Simulation summary

compound, case, functional, remark, result
"amorphous H12Si108 (a-Si:H, 10 at.% H)", "reaction Si-Si + H2 → Si-H + H-Si of one molecule with one Si-Si bond, at one 2.43 Å bond picked for a low product, with the attacked Si bonded to 4 Si, and the leaving Si to 4 Si at angles of 62°, 91° and 119° to the bond", transition-state theory on r2SCAN+rVV10, not checked against measurements; a learned potential made the glass; some cells of the glass have a lower form; may be several orders of magnitude too high; the highest of 2 saddles; a higher saddle may lie on the way; no tunnelling or back reaction, "log₁₀ k_eff (effective rate per bond in s⁻¹, equilibrium with 1 bar gas, 25 °C) -16.3"
PSG with a 1:8 P:Si atomic ratio (modeled as Si32P4O74), "reaction P-O + H2O → P-OH + H-O of one molecule with one P-O bond, one representative bond, r = 1.54 Å, attacked atom P (neighbors O ×4), leaving atom O (neighbors P ×1, Si ×1, bond angle 157°)", transition-state theory on r2SCAN+rVV10, not checked against measurements; the glass is a bond-switching model; other bonds change too; the highest of 2 saddles; the H passes by way of another atom; a higher saddle may lie on the way; no tunnelling or back reaction, "log₁₀ k_eff (effective rate per bond in s⁻¹, equilibrium with 1 bar gas, 400 °C) -4.9; log₁₀ k_eff (effective rate per bond in s⁻¹, equilibrium with 1 bar gas, 900 °C) -0.7"
vitreous As2Se3, "reaction As-Se + H2O → As-OH + H-Se of one molecule with one As-Se bond, one bond selected for low E_TS, r = 2.52 Å, CN(attacked As) = 3 Se, CN(leaving Se) = 2 As, θ(As–Se–As) = 87°", transition-state theory on r2SCAN+rVV10, not checked against measurements; a learned potential made the glass; includes a lasting rearrangement of the glass; no tunnelling or back reaction, "log₁₀ k_eff (effective rate per bond in s⁻¹, equilibrium with 1 bar gas, 400 °C) 1.8; log₁₀ k_eff (effective rate per bond in s⁻¹, equilibrium with 1 bar gas, 900 °C) 3.4"
amorphous SrTiO3, "reaction Ti-O + H2O → Ti-OH + H-O of one molecule with one Ti-O bond, at one 1.8 Å bond picked for a low transition state, with the attacked Ti bonded to 5 O, and the leaving O to 1 Ti and 3 Sr at angles of 100°, 100° and 106° to the bond", transition-state theory on r2SCAN+rVV10, "not checked against measurements; a learned potential made the glass; other bonds change too; may be several orders of magnitude too high; the search is unsure in glasses with a metal; rough, as the saddle's unstable mode wasn't resolved; the attacked bond doesn't fully break; a higher saddle may lie on the way; no tunnelling or back reaction", "log₁₀ k_eff (effective rate per bond in s⁻¹, equilibrium with 1 bar gas, 25 °C) 8.0"
"a-SiO2 (1 OH per 6 Si, Si36O75H6 supercell)", "reaction Si-O + HCl → Si-Cl + H-O of one molecule with one Si-O bond, single typical site: bond length 1.64 Å, Si under attack with 4 O neighbors, departing O with 2 Si neighbors and a bond angle of 132°", transition-state theory on r2SCAN+rVV10, not checked against measurements; the glass is a bond-switching model; the highest of 2 saddles; includes a lasting rearrangement of the glass; no tunnelling or back reaction, "log₁₀ k_eff (effective rate per bond in s⁻¹, equilibrium with 1 bar gas, 400 °C) -7.1; log₁₀ k_eff (effective rate per bond in s⁻¹, equilibrium with 1 bar gas, 900 °C) -1.7"
vitreous HfO2, "reaction Hf-O + H2O → Hf-OH + H-O of one molecule with one Hf-O bond, at one representative 2.2 Å Hf–O bond, attacked Hf coordinated by 6 O, leaving O by 4 Hf at 99°, 102° and 105° to that bond", transition-state theory on r2SCAN+rVV10, "not checked against measurements; a learned potential made the glass; other bonds change too; may be several orders of magnitude too high; the search is unsure in glasses with a metal; rough, as the saddle's unstable mode wasn't resolved; the attacked bond doesn't fully break; a higher saddle may lie on the way; no tunnelling or back reaction", "log₁₀ k_eff (effective rate per bond in s⁻¹, equilibrium with 1 bar gas, 25 °C) -37.1"
vitreous Al2SiO5, "reaction Al-O + H2O → Al-OH + H-O of one molecule with one Al-O bond, at one representative 1.87 Å Al–O bond, attacked Al coordinated by 5 O, leaving O by 4 Al at 84°, 123° and 138° to that bond", transition-state theory on r2SCAN+rVV10, not checked against measurements; a learned potential made the glass; other bonds change too; the search is unsure in glasses with a metal; the highest of 2 saddles; no tunnelling or back reaction, "log₁₀ k_eff (effective rate per bond in s⁻¹, equilibrium with 1 bar gas, 400 °C) -8.6; log₁₀ k_eff (effective rate per bond in s⁻¹, equilibrium with 1 bar gas, 900 °C) -2.9"
hydrogenated amorphous silicon nitride (SiN:H) with 20% H (modelled as Si44N62H26), "reaction Si-N + CH3OH → Si-OCH3 + H-N of one molecule with one Si-N bond, at one 1.79 Å bond picked for a low transition state, with the attacked Si bonded to 1 H and 3 N, and the leaving N to 1 H and 2 Si at angles of 119° and 126° to the bond", transition-state theory on r2SCAN+rVV10, not checked against measurements; the glass is a bond-switching model; may be several orders of magnitude too high; includes a lasting rearrangement of the glass; no tunnelling or back reaction, "log₁₀ k_eff (effective rate per bond in s⁻¹, equilibrium with 1 bar gas, 25 °C) 1.8"
hydrogen-free silicon oxycarbide glass with 9 atomic percent carbon (simulated as Si42C10O64), "reaction Si-C + NH3 → Si-NH2 + H-C of one molecule with one Si-C bond, single typical site, bond length 1.89 Å, target Si coordination: 2 O and 2 C, leaving C coordination: 4 Si, angles to the bond at C: 84°, 103°, 112°", transition-state theory on r2SCAN+rVV10, not checked against measurements; the glass is a bond-switching model; other bonds change too; may be several orders of magnitude too high; no tunnelling or back reaction, "log₁₀ k_eff (effective rate per bond in s⁻¹, equilibrium with 1 bar gas, 25 °C) -54.5"
BPSG with an atomic ratio B:P:Si = 3:2:14 (modeled as Si28B6P4O75), "reaction P-O + NH3 → P-NH2 + H-O of one molecule with one P-O bond, one representative bond, r = 1.57 Å, attacked atom P (neighbors O ×4), leaving atom O (neighbors P ×1, Si ×1, bond angle 138°)", transition-state theory on r2SCAN+rVV10, not checked against measurements; the glass is a bond-switching model; other bonds change too; the highest of 2 saddles; the H passes by way of another atom; a higher saddle may lie on the way; no tunnelling or back reaction, "log₁₀ k_eff (effective rate per bond in s⁻¹, equilibrium with 1 bar gas, 400 °C) -6.0; log₁₀ k_eff (effective rate per bond in s⁻¹, equilibrium with 1 bar gas, 900 °C) -1.4"
vitreous Nb2O5, "reaction Nb-O + H2O → Nb-OH + H-O of one molecule with one Nb-O bond, single typical site: bond length 1.91 Å, Nb under attack with 5 O neighbors, departing O with 2 Nb neighbors and a bond angle of 151°", transition-state theory on r2SCAN+rVV10, not checked against measurements; a learned potential made the glass; other bonds change too; the search is unsure in glasses with a metal; the attacked bond doesn't fully break; no tunnelling or back reaction, "log₁₀ k_eff (effective rate per bond in s⁻¹, equilibrium with 1 bar gas, 400 °C) 1.7; log₁₀ k_eff (effective rate per bond in s⁻¹, equilibrium with 1 bar gas, 900 °C) 3.2"
vitreous Hf2Si2O5N2, "reaction Si-N + NH3 → Si-NH2 + H-N of one molecule with one Si-N bond, for one typical Si–N bond of length 1.69 Å, Si bound to 2 O and 2 N, departing N bound to 3 Si, Si–N–Si angles of 120° and 151° to this bond", transition-state theory on r2SCAN+rVV10, not checked against measurements; a learned potential made the glass; other bonds change too; the search is unsure in glasses with a metal; the attacked bond doesn't fully break; no tunnelling or back reaction, "log₁₀ k_eff (effective rate per bond in s⁻¹, equilibrium with 1 bar gas, 400 °C) -16.0; log₁₀ k_eff (effective rate per bond in s⁻¹, equilibrium with 1 bar gas, 900 °C) -5.0"
vitreous MgSiO3, "reaction Si-O + HF → Si-F + H-O of one molecule with one Si-O bond, at a 1.62 Å scissile bond chosen as representative, where the attacked silicon has 4 O ligands and the leaving oxygen binds 1 Si and 2 Mg at 98° and 130° to the bond", transition-state theory on r2SCAN+rVV10, "not checked against measurements; a learned potential made the glass; other bonds change too; the search is unsure in glasses with a metal; the highest of 2 saddles; rough, as the saddle's unstable mode wasn't resolved; no tunnelling or back reaction", "log₁₀ k_eff (effective rate per bond in s⁻¹, equilibrium with 1 bar gas, 400 °C) -7.0; log₁₀ k_eff (effective rate per bond in s⁻¹, equilibrium with 1 bar gas, 900 °C) -1.3"
vitreous Ta2O5, "reaction Ta-O + NH3 → Ta-NH2 + H-O of one molecule with one Ta-O bond, single typical site: bond length 2.02 Å, Ta under attack with 6 O neighbors, departing O with 2 Ta neighbors and a bond angle of 167°", transition-state theory on r2SCAN+rVV10, "not checked against measurements; a learned potential made the glass; other bonds change too; may be several orders of magnitude too high; the search is unsure in glasses with a metal; rough, as the saddle's unstable mode wasn't resolved; the attacked bond doesn't fully break; a higher saddle may lie on the way; no tunnelling or back reaction", "log₁₀ k_eff (effective rate per bond in s⁻¹, equilibrium with 1 bar gas, 25 °C) -31.1"
vitreous CaMgSi2O6, "reaction Si-O + H2O → Si-OH + H-O of one molecule with one Si-O bond, for one 1.61 Å Si–O bond chosen for a low-energy transition state, attacked Si bonded to 4 O, leaving O bonded to 1 Si and 3 Ca at 94°, 105° and 136° to that bond", transition-state theory on r2SCAN+rVV10, not checked against measurements; a learned potential made the glass; other bonds change too; the search is unsure in glasses with a metal; the highest of 2 saddles; the attacked bond doesn't fully break; no tunnelling or back reaction, "log₁₀ k_eff (effective rate per bond in s⁻¹, equilibrium with 1 bar gas, 400 °C) 2.5; log₁₀ k_eff (effective rate per bond in s⁻¹, equilibrium with 1 bar gas, 900 °C) 3.4"
vitreous ZrSiO4, "reaction Zr-O + H2O → Zr-OH + H-O of one molecule with one Zr-O bond, one representative site: d(Zr–O) = 1.99 Å, ∠Zr–O–Si = 160°, attacked Zr neighbors 8 O, leaving O neighbors 1 Si + 1 Zr", transition-state theory on r2SCAN+rVV10, "not checked against measurements; a learned potential made the glass; other bonds change too; may be several orders of magnitude too high; the search is unsure in glasses with a metal; rough, as the saddle's unstable mode wasn't resolved; the attacked bond doesn't fully break; a higher saddle may lie on the way; no tunnelling or back reaction", "log₁₀ k_eff (effective rate per bond in s⁻¹, equilibrium with 1 bar gas, 25 °C) -29.7"
vitreous TiO2, "reaction Ti-O + NH3 → Ti-NH2 + H-O of one molecule with one Ti-O bond, one bond chosen for a low-lying TS, d(Ti–O) = 1.92 Å, ∠Ti–O–Ti = 105° and 114° from this bond, 5 O on the attacked Ti, 3 Ti on the leaving O", transition-state theory on r2SCAN+rVV10, not checked against measurements; a learned potential made the glass; other bonds change too; may be several orders of magnitude too high; the search is unsure in glasses with a metal; the attacked bond doesn't fully break; no tunnelling or back reaction, "log₁₀ k_eff (effective rate per bond in s⁻¹, equilibrium with 1 bar gas, 25 °C) -5.5"
amorphous SiOCN network in which 11% of the atoms are hydrogen (simulation cell Si40O40N18C10H14), "reaction Si-C + NH3 → Si-NH2 + H-C of one molecule with one Si-C bond, at a typical Si–C linkage of 1.84 Å, target Si bonded to 1 O and 3 C, leaving C to 2 H and 2 Si, with Si–C–X angles of 105°, 109° and 114°", transition-state theory on r2SCAN+rVV10, not checked against measurements; the glass is a bond-switching model; other bonds change too; no tunnelling or back reaction, "log₁₀ k_eff (effective rate per bond in s⁻¹, equilibrium with 1 bar gas, 400 °C) -13.7; log₁₀ k_eff (effective rate per bond in s⁻¹, equilibrium with 1 bar gas, 900 °C) -5.5"
vitreous TiSi2O6, "reaction Ti-O + H2O → Ti-OH + H-O of one molecule with one Ti-O bond, one representative site: d(Ti–O) = 1.8 Å, ∠Ti–O–Si = 123°, attacked Ti neighbors 5 O, leaving O neighbors 1 Si + 1 Ti", transition-state theory on r2SCAN+rVV10, "not checked against measurements; a learned potential made the glass; other bonds change too; the search is unsure in glasses with a metal; rough, as the saddle's unstable mode wasn't resolved; the attacked bond doesn't fully break; a higher saddle may lie on the way; no tunnelling or back reaction", "log₁₀ k_eff (effective rate per bond in s⁻¹, equilibrium with 1 bar gas, 400 °C) 1.3; log₁₀ k_eff (effective rate per bond in s⁻¹, equilibrium with 1 bar gas, 900 °C) 3.2"
vitreous HfAl2O5, "reaction Al-O + H2O → Al-OH + H-O of one molecule with one Al-O bond, at a 1.75 Å scissile bond chosen as representative, where the attacked aluminum has 4 O ligands and the leaving oxygen binds 1 Al and 2 Hf at 96° and 126° to the bond", transition-state theory on r2SCAN+rVV10, not checked against measurements; a learned potential made the glass; other bonds change too; the search is unsure in glasses with a metal; the attacked bond doesn't fully break; includes a lasting rearrangement of the glass; no tunnelling or back reaction, "log₁₀ k_eff (effective rate per bond in s⁻¹, equilibrium with 1 bar gas, 400 °C) -5.1; log₁₀ k_eff (effective rate per bond in s⁻¹, equilibrium with 1 bar gas, 900 °C) -0.7"
sp²-bonded a-BN, "reaction B-N + NH3 → B-NH2 + H-N of one molecule with one B-N bond, one representative bond, d(B–N) = 1.47 Å, forming ∠B–N–B = 110° and 122°, attacked B bound to 3 N, leaving N to 3 B", transition-state theory on r2SCAN+rVV10, not checked against measurements; the glass is a bond-switching model; other bonds change too; the attacked bond doesn't fully break; no tunnelling or back reaction, "log₁₀ k_eff (effective rate per bond in s⁻¹, equilibrium with 1 bar gas, 400 °C) -5.4; log₁₀ k_eff (effective rate per bond in s⁻¹, equilibrium with 1 bar gas, 900 °C) -0.9"
vitreous La2Si2O7, "reaction Si-O + H2O → Si-OH + H-O of one molecule with one Si-O bond, at a 1.6 Å scissile bond chosen as representative, where the attacked silicon has 4 O ligands and the leaving oxygen binds 1 Si and 2 La at 124° and 134° to the bond", transition-state theory on r2SCAN+rVV10, "not checked against measurements; a learned potential made the glass; other bonds change too; the search is unsure in glasses with a metal; the highest of 3 saddles; rough, as the saddle's unstable mode wasn't resolved; a higher saddle may lie on the way; no tunnelling or back reaction", "log₁₀ k_eff (effective rate per bond in s⁻¹, equilibrium with 1 bar gas, 400 °C) -3.1; log₁₀ k_eff (effective rate per bond in s⁻¹, equilibrium with 1 bar gas, 900 °C) 0.2"